Calculated properties

When a sheet of TiSnSSe3 (+2% uniaxial strain along a shortest lattice vector, other dimensions held) is calculated with PET-OMAD-S (machine-learned potential), the strain-induced change in total energy is 2.743 meV per atom and the uniaxial stress (tension positive) is 1.123 N/m. We ran PBE+D3(BJ)-ATM on rhombohedral LiScS2 (R-3m) (-2% equibiaxial strain in (0001)) and found that its strain-induced change in total energy is 7.105 meV per atom and its average in-plane normal stress (+ tensile, − compressive) is -3.417 GPa.